Calculated properties

zinc-blende GaP (space group F-43m, cubic), S substitutional on P neighboring an O substitutional on P, charge +1, spin 1/2, about Cs symmetry, nucleus: P with 4 Ga at 2.36 to 2.37 Å, 9.81 Å from the atom with the most spin | PBEsol on HSE06 geometries (remark: this charge is never the stable one; the isotropic part lacks core polarization; in a test radical the isotropic part was over 25% off the all-electron value) | isotropic ³¹P hyperfine coupling a: 10.1 MHz | axial ³¹P hyperfine coupling b (A∥ = a + 2b): 1.66 MHz
wurtzite ZnO, clean (10-10) surface, ordered monolayer of the amine C18H39N (R-NH2 → RNH2*, R = octadecyl), 3.98 molecules per nm², 2 per cell | rev-vdW-DF2 (remark: not checked against measurements) | reaction energy per molecule (from the uncoated surface and the gas, negative if favourable): -2.83 eV | reaction energy per area (from the uncoated surface and the gas, negative if favourable): -11.2 eV/nm²
monoclinic InGaZnO4 (space group P2/m, monoclinic), O vacancy neighboring an O vacancy, Ga and Zn ordered in rows, charge +1, spin 1/2, on the O site with 3 In and 1 Zn at a mean 2.12 Å and the O site with 3 In and 1 Zn at a mean 2.12 Å, about C2h symmetry, nucleus: In with 4 O at 2.17 to 2.26 Å, 3.3 Å from the atom with the most spin, mean of 2 alike | DD-PBE0 on HSE06 geometries (remark: this charge is never the stable one; the isotropic part lacks core polarization) | isotropic ¹¹⁵In hyperfine coupling a: -320 MHz | axial ¹¹⁵In hyperfine coupling b (A∥ = a + 2b): 30.8 MHz
rutile GeO2 (space group P42/mnm, tetragonal), O vacancy neighboring a Ga substitutional on Ge, charge 0, spin 1/2, about Cs symmetry, nucleus: Ga with 5 O at 1.86 to 1.95 Å, part of the defect, 2.95 Å from the atom with the most spin | DD-PBE0 on HSE06 geometries (remark: this charge is never the stable one; the isotropic part lacks core polarization) | isotropic ⁶⁹Ga hyperfine coupling a: 157 MHz | axial ⁶⁹Ga hyperfine coupling b (A∥ = a + 2b): 9.69 MHz
isolated slab with 6 metal-atom layers built from bulk P42/nmc Hf0.5Zr0.5O2 in the (101) orientation, indexed on a 3.6 × 3.6 × 5.2 Å cell, Hf and Zr in alternate planes, bare, doped with 1 La for Hf and 1 F for O per 45 Å² cell, dopants in the second cation layer | one-shot HSE06 on r²SCAN+rVV10 orbitals and geometries (remark: not checked against measurements; includes a move of the F to the surface; the k-mesh can miss a band edge) | ionisation energy (face near the dopants): 7.72 eV | ionisation energy (far face): 7.89 eV | electron affinity (face near the dopants): 2.24 eV | electron affinity (far face): 2.41 eV | calculated band gap (counting any surface states): 5.48 eV
orthorhombic Hf0.5Zr0.5O2(100) on amorphous SiO2, O vacancy (charge +2; 5.8 Å into the amorphous SiO2 from the interface; nearest its centre are O at 1.8 Å, Si at 1.9 Å and Si at 2.0 Å) in a stack | PBEsol on HSE06 geometries (remark: atoms' shifts narrowly missed their lab check; one small model of the interface; the alloy is an ordered stand-in) | initial-state O 1s binding-energy shift caused by the defect (one atom 1.8 Å from the defect's centre): 3.01 eV | initial-state Si 2p binding-energy shift caused by the defect (one atom 1.9 Å from the defect's centre): 3.03 eV | initial-state Si 2p binding-energy shift caused by the defect (one atom 2.0 Å from the defect's centre): 3.03 eV | initial-state O 1s binding-energy shift caused by the defect (one atom 2.1 Å from the defect's centre): 2.76 eV | initial-state O 1s binding-energy shift caused by the defect (one atom 2.6 Å from the defect's centre): 2.61 eV | initial-state O 1s binding-energy shift caused by the defect (one atom 2.7 Å from the defect's centre, the 3rd highest in value of 3 sorts there): 2.49 eV
quartz (SiO2) (space group P3221, trigonal), interstitial Cu atom neighboring a Ge substitutional on Si, charge +2, spin 1/2, about C1 symmetry, nucleus: Cu with 4 O at 1.88 to 2.24 Å, part of the defect and with the most spin | DD-PBE0 on HSE06 geometries (remark: transition-metal guests' couplings missed their lab check; much of the isotropic part may be the PAW potential's error; the orbital term is left out, and may be large) | isotropic ⁶³Cu hyperfine coupling a: 42.4 MHz
the reaction W(cyclo[CCHCHCHCHCH])* → W* + cyclo[CCHCHCHCHCH]* on Si-terminated tetragonal WSi2(112) precovered with 14.5 Si per nm², 1.24 nm² cell | optB88-vdW//rev-vdW-DF2 (remark: the same calculation in rev-vdW-DF2 missed its lab check on clean surfaces' barriers; the search may have missed a lower arrangement of the layer; the clean surface's value is doubtful) | energy of the transition state less that on the clean surface, both relative to the gas: 0.06 eV
added carbon atom in amorphous Ru70Ta30, mean over cells, without zero-point energy | RPBE on rescaled r²SCAN geometries (remark: not checked against measurements; for H in metallic glasses such barriers are mostly above the measured ones; a learned potential made the glass) | activation energy of permeation (per atom, from diamond): 1.01 eV | activation energy of diffusion: 1.19 eV
the aqueous cleavage of the Si-C bond of Si(OSiH3)(OH)2-CH3 (a cluster model of a low-k organosilicate) by HF with H3O⁺, 3 further explicit waters, etchant at 1 mol/L, its parts already together, associative path | ωB97M-V/SMD//B3LYP-D4 (remark: this method missed its lab check; the change with temperature is unreliable) | Gibbs energy barrier at 80 °C (largest rise from the reactants or any minimum reached first): 168.3 kJ/mol | log10 of the Eyring rate per bond in s⁻¹ (80 °C, 1 mol/L of preassociated etchant): -12.0
the aqueous cleavage of the Ge-Si bond of GeH2(OH)-SiH3 (a cluster model of SiGe) by water (helped by NH3), 3 further explicit waters, etchant at 1 mol/L, an alternative to the lowest path found, associative path | ωB97M-V/SMD//B3LYP-D4 (remark: this method missed its lab check; ωB97M-V's barriers for Ge and SiGe are far above those from measured etch rates) | Gibbs energy barrier at 25 °C (largest rise from the reactants or any minimum reached first): 126.0 kJ/mol
charge-compensated Sc-doped HfO2, space group Pbcn (No. 60), 6.25% cation-site doping, 1.56% of O sites vacant, clamped to the polar phase's (111) plane at +3% biaxial strain, in its own lowest orientation, one quasi-random Hf30Sc2O63 cell | PBEsol (remark: not checked against measurements) | shortest edge of the pseudocubic cell: 5.010 Å | middle edge of the pseudocubic cell: 5.191 Å | longest edge of the pseudocubic cell: 5.525 Å
wurtzite GaN (space group P63mc, hexagonal), Rh substitutional on Ga, charge -1, spin 3/2, about C3v symmetry, nucleus: Ga with 4 N at 1.95 Å, 5.19 Å from the atom with the most spin | HSE06 (remark: the isotropic part lacks core polarization) | principal ⁶⁹Ga hyperfine value (smallest in size): 4.65 MHz | principal ⁶⁹Ga hyperfine value (middle in size): 4.65 MHz | principal ⁶⁹Ga hyperfine value (largest in size): 5.99 MHz
non-crystalline Al2O3 on the (-201) plane of beta-phase Ga2O3, Al atom (bonded to 2 F at 1.78 to 1.92 Å and 3 O at 1.78 to 1.83 Å; bonded to the added F; 0.6 Å into the amorphous Al2O3 from the interface) at an O vacancy with added 2 F (charge 0; 0.9 Å into the amorphous Al2O3 from the interface) in a stack | HSE06 ΔSCF (remark: atoms' shifts narrowly missed their lab check; one small model of the interface; the glass has partly ordered; the frozen core made Al's shifts 12% off in test molecules) | core-level Al 2p binding-energy shift (relative to the mean line inside the amorphous Al2O3 without the defect): 0.51 eV
orthorhombic NiSi (space group Pnma, orthorhombic), O_Ni–O_Ni pair (both O atoms off-center), MnP type structure, 96-site supercell, 2.31 Å apart, on lattice sites 2.65 Å apart, sharing 1 host neighbour, each O beside 3 Si | r²SCAN (remark: not checked against measurements; may include binding to the vacancy beside O) | binding energy (positive if they attract): 1.547 eV
tetragonal ZrSiO4 (space group I41/amd, tetragonal), Zr vacancy neighboring a P substitutional on Si, charge 0, spin 1/2, about C1 symmetry, nucleus: Zr with 8 O at 2.12 to 2.28 Å, 4.22 Å from the atom with the most spin | DD-PBE0 on HSE06 geometries (remark: this charge is never the stable one; the isotropic part lacks core polarization) | axial ⁹¹Zr hyperfine coupling b (A∥ = a + 2b): -0.14 MHz
amorphous In-Ga-Zn oxide (In:Ga:Zn = 1:3:6), O atom (neighbours Ga at 1.86 Å (which has 3 O), Zn at 1.93 Å (5 O), Zn at 1.99 Å (4 O); 3.92 Å from the defect) at an O vacancy holding one H (charge 0; as H on metal; the missing O was bonded to 2 Ga and 2 Zn; nearest metals Ga at 1.8 Å, Ga at 2.1 Å, Zn at 2.5 Å, Zn at 2.9 Å and Zn at 2.9 Å) | LAK on r²SCAN geometries (remark: a learned potential made the glass; this form is never the stable one in HSE06) | net s spin on the atom (in its PAW sphere): 0.008 electrons | net p spin on the atom (in its PAW sphere): 0.077 electrons
α-Al2O3 (space group R-3c), interstitial Ta, charge +1, spin 1, about S6 symmetry, nucleus: Al with 6 O at 1.85 to 1.98 Å, 5.15 Å from the atom with the most spin, mean of 6 alike | PBEsol on HSE06 geometries (remark: the isotropic part lacks core polarization) | isotropic ²⁷Al hyperfine coupling a: 0.99 MHz | axial ²⁷Al hyperfine coupling b (A∥ = a + 2b): 0.19 MHz
4H-SiC (space group P63mc), Ca on Si's site, 4H polytype, charge 0, spin 1, on the quasi-cubic site of Si, about Cs symmetry, nucleus: Si with 4 C at 1.86 to 1.91 Å, 1.86 Å from the atom with the most spin, mean of 4 alike | r²SCAN on HSE06 geometries (remark: the isotropic part lacks core polarization) | isotropic ²⁹Si hyperfine coupling a: 13.1 MHz | axial ²⁹Si hyperfine coupling b (A∥ = a + 2b): 0.30 MHz
amorphous In-Ga mixed oxide with a molar In-to-Ga ratio of 1:1, O atom (bonded to 2 In and 1 Ga; 2.57 Å from the defect) at two interstitial H from a split H2 (charge 0; as one H on metal and a hydroxyl; the metals nearest to either H are In at 1.8 Å, Ga at 2.3 Å, In at 2.7 Å, In at 2.7 Å and In at 2.8 Å) | r²SCAN (remark: not checked against measurements; a learned potential made the glass; with the core hole its sign may differ) | initial-state O 1s binding-energy shift (relative to its element's mean in the defect-free film): -0.24 eV | initial-state O 1s binding-energy shift (relative to the same atom without the defect): -0.64 eV
amorphous In-Zn mixed oxide with a molar In-to-Zn ratio of 2:1, Zn atom (bonded to 4 O; 3.60 Å from the defect) at an O vacancy (charge 0; the missing O was bonded to 3 In; nearest metals In at 1.6 Å, In at 2.0 Å, In at 2.1 Å, Zn at 3.6 Å and Zn at 3.6 Å) | LAK on r²SCAN geometries (remark: such values missed their lab check; a learned potential made the glass; the sign means little, as η is near 1) | quadrupole coupling C_Q of ⁶⁷Zn: -11.2 MHz
the gas-phase dissociative ionization e⁻ + TaEtCl4 → TaEtCl3 + Cl⁺ + 2 e⁻ | CCSD(T)//ωB97X-D3(BJ) (remark: not checked against measurements) | thermochemical threshold energy at 0 K: 16.76 eV
m-ZrO2, La substitutional on Zr neighboring an Al substitutional on Zr, charge -1, spin 1/2, about C1 symmetry, nucleus: Zr with 7 O at 2.02 to 2.34 Å, 3.62 Å from the atom with the most spin | HSE06 (remark: this charge is never the stable one; the isotropic part is numerically unsure by about 3 MHz; the isotropic part lacks core polarization) | principal ⁹¹Zr hyperfine value (smallest in size): 1.75 MHz | principal ⁹¹Zr hyperfine value (middle in size): 4.39 MHz | principal ⁹¹Zr hyperfine value (largest in size): 4.82 MHz
GaN capped with Si3N4 on its polar surfaces, interstitial H (charge +1; 5.2 Å into the GaN from the interface at the N face (000-1) of GaN; nearest its centre are H at 0.0 Å, N at 1.0 Å and Ga at 1.9 Å) in a stack | PBEsol on HSE06 geometries (remark: atoms' shifts narrowly missed their lab check; one small model of the interface) | initial-state N 1s binding-energy shift caused by the defect (one atom 2.9 Å from the defect's centre, the higher in value of 2 sorts there): 0.66 eV | initial-state N 1s binding-energy shift caused by the defect (one atom 3.0 Å from the defect's centre, the lower in value of 2 sorts there): 0.37 eV | initial-state N 1s binding-energy shift caused by the defect (one atom 3.0 Å from the defect's centre, the higher in value of 2 sorts there): 0.65 eV | initial-state Ga 2p binding-energy shift caused by the defect (one atom 3.1 Å from the defect's centre): 0.43 eV | initial-state Ga 2p binding-energy shift caused by the defect (one atom 3.2 Å from the defect's centre): 0.42 eV | initial-state N 1s binding-energy shift caused by the defect (one atom 3.2 Å from the defect's centre): 0.36 eV
SiH3CH3* → CH3* + SiH3* on tetragonal MoSi2(112) (Si-terminated) with 8.1 Cl/nm² preadsorbed, 1.24 nm² cell | rev-vdW-DF2 (remark: not checked against measurements; the surface itself rearranges; the layer rearranges into a higher form than its reference, and a lower one may exist; the layer has a lower arrangement that the search missed; may include a further rebuilding of the surface) | reaction energy (each species adsorbed separately): 0.91 eV
a-InGaZnO (In:Ga:Zn = 1:4:1), O atom (bonded to 2 In, 1 Ga and 1 Zn; 2.84 Å from the defect) at an O vacancy (charge 0; the missing O was bonded to 3 In and 1 Ga; nearest metals Ga at 1.6 Å, In at 1.8 Å, In at 2.6 Å, In at 2.7 Å and Ga at 3.2 Å) | HSE06 on r²SCAN geometries (remark: such values missed their lab check; a learned potential made the glass) | quadrupole coupling C_Q of ¹⁷O: 2.72 MHz
V_Si(H)_2 complex in the near-interface region of Si3N4 on Si(001), 1.2 Å into the Si from interface 1 | HSE06 (remark: one site in one model) | net spin moment (charge state -1): 1 μB | largest Hirshfeld spin of one atom, on Si (charge state -1): 0.41 μB
amorphous In-Zn mixed oxide with a molar In-to-Zn ratio of 1:2, O atom (bonded to 3 In and 1 Zn; 3.29 Å from the defect) at interstitial H (charge +1; as a hydroxyl; nearest metals Zn at 2.5 Å, Zn at 2.6 Å, Zn at 2.6 Å, Zn at 2.7 Å and Zn at 2.9 Å) | r²SCAN (remark: such values missed their lab check; a learned potential made the glass) | quadrupole coupling C_Q of ¹⁷O: 2.04 MHz | field-gradient asymmetry η: 0.65
tetragonal TiO2 (space group P42/mnm, tetragonal), rutile-type structure, in shear on (110) along [001], other stresses relaxed | PBEsol (remark: past the first instability in r2SCAN) | true shear stress (at 3.5% shear strain): 4.18 GPa | true shear stress (at 7% shear strain): 8.29 GPa | true shear stress (at 10.5% shear strain): 12.3 GPa | true shear stress (at 14% shear strain): 15.9 GPa | true shear stress (at 17.5% shear strain): 18.9 GPa | true shear stress (at 21% shear strain): 21.0 GPa
amorphous In-Ga-Zn oxide (In:Ga:Zn = 3:2:1), O atom (neighbours Ga at 1.80 Å (which has 4 O), Ga at 1.88 Å (5 O), Ga at 1.96 Å (6 O)), defect-free, quenched sample 2, 1 eV broadening, energy scale calibrated to ZnO's measured peak | LAK with a full core hole on r²SCAN geometries (remark: not checked against measurements; a learned potential made the glass) | peak cross-section of the O K-edge absorption (1st of 3 peaks): 1.11 Mb | peak cross-section of the O K-edge absorption (2nd of 3 peaks): 1.05 Mb | peak cross-section of the O K-edge absorption (3rd of 3 peaks): 0.56 Mb
amorphous Ga-Zn mixed oxide with a molar Ga-to-Zn ratio of 1:1, O atom (bonded to 1 Ga and 3 Zn; 3.35 Å from the defect) at interstitial H (charge -1; as a hydroxyl; nearest metals Zn at 2.3 Å, Zn at 2.5 Å, Zn at 2.6 Å, Zn at 2.6 Å and Ga at 2.8 Å) | LAK on r²SCAN geometries (remark: such values missed their lab check; a learned potential made the glass; metals trap two of the electrons) | quadrupole coupling C_Q of ¹⁷O: 4.41 MHz
decomposition of surface-bound CH3CH(CH3)OH to surface-bound CH3CH(CH3)O and H on Mo(110) with 10.7 coadsorbed F atoms per nm², 1.12 nm² cell | harmonic transition-state theory on RPBE//rev-vdW-DF2 (remark: the layer has a lower arrangement that the search missed; the barrier may be too high, as the path starts above the reactants' lowest state; may be too fast, as any rise to the separated fragments isn't counted) | log10 of the forward rate constant in s⁻¹ (200 °C): 4.7 | log10 of the forward rate constant in s⁻¹ (300 °C): 6.1 | log10 of the forward rate constant in s⁻¹ (400 °C): 7.1